Simulation summary

Task: estimate the one-shot HSE06 on r²SCAN+rVV10 orbitals and geometries result for a freestanding (101)-oriented tetragonal Hf₀.₅Zr₀.₅O₂ (P42/nmc) thin film with a thickness of 5 cation layers (hkl for a 3.6 × 3.6 × 5.2 Å cell, Hf/Zr planes alternating, 1 × (O → 2 F) per face per 45 Å²) (remark: not checked against measurements; the k-mesh can miss a band edge).
Answer: ionisation energy (face with the higher vacuum level) 8.97 eV, ionisation energy (face with the lower vacuum level) 8.94 eV, electron affinity (face with the higher vacuum level) 3.00 eV, electron affinity (face with the lower vacuum level) 2.97 eV and calculated band gap (counting any surface states) 5.97 eV

Task: estimate the HSE06 on r²SCAN+rVV10 geometries result for a free-standing (100) film of 6 cation layers cut from antipolar orthorhombic (Pbca) HfO2 (indexed on a 10.0 × 5.2 × 5.0 Å cell, with 1 × (O replaced by 2 F) on each face per 26 Å² cell) (remark: this method missed its lab check; the k-mesh can miss a band edge).
Answer: ionisation energy (from the bulk band edge, mean of both faces) 10.06 eV

Task: estimate the HSE06 on r²SCAN+rVV10 geometries result for a Pca2_1 ZrO₂ (111) slab in vacuum (2 cation layers) (c as polar axis, both surfaces F-substituted, each with 4 × (2 F for one O) per 46 Å², P+ and P− faces as cut) (remark: not checked against measurements; the film left that phase as it relaxed, and what it became depends on the search; the phase may yet survive in DFT; the k-mesh can miss a band edge).
Answer: ionisation energy (polarization's positive face) 10.54 eV, ionisation energy (polarization's negative face) 10.06 eV, electron affinity (polarization's positive face) 4.47 eV, electron affinity (polarization's negative face) 3.99 eV and calculated band gap (counting any surface states) 6.07 eV